First-principles data

η-Ni2Ti4O(100) surface, terminated by Ti2O2 over 2 Ni and, on the other side, terminated by 2 Ni over Ti
functional: r²SCAN
averaged surface energy E_surf: 2.43 J/m²
mean direction-averaged surface stress (tensile positive): 2.4 N/m

rutile stannic oxide, interstitial Ag diffusion, q=+2, unpaired electrons: 1
functional: HSE06
Em along [0 0 1]: 0.40 eV

Sn0.762Pt0.238Se2 (P-3m1), disordered solid solution
functional: r²SCAN+rVV10
enthalpy of formation: -0.46 eV per atom

celestine (strontium sulphate) (Pnma), O vacancy, on the 8d position, fractional coordinates 0.08, 0.02, 0.81
functional: r²SCAN with HSE06 band edges
unpaired electron count at charge +2: 0.00
unpaired electron count at charge +1: 1
unpaired electron count at charge 0: 0.00

Ga3Ca5(110) surface (I4/mcm), terminated by a half layer of Ca2Ga2 over 2 Ca
functional: r²SCAN
outward relaxation of surface Ca atoms relative to the slab center: 0.03 Å
outward relaxation of surface Ga atoms relative to the slab center: -0.45 Å

HfSnS3 (Pnma), Hf vacancy, in the growth that favours it most
functional: r²SCAN+rVV10 with HSE06 band edges
remark: further charges may be stable
formation energy E_f of the defect with charge -4 for a Fermi level at the top of the valence band: 5.96 eV

aluminium nitride (AlN), vacancy-assisted diffusion of substitutional Sn on Al sites, q=-2
functional: r²SCAN
migration energy in the (0 0 1) plane: 2.73 eV
highest transition-state energy among solute hops: 1.38 eV
migration barrier ΔEm in all three dimensions (upper limit): 2.81 eV

Sr3AgGa (Cmcm)
functional: r²SCAN+rVV10
interlayer spacing in the crystal: 10.98 Å
shortest interlayer contact distance d_min: 4.40 Å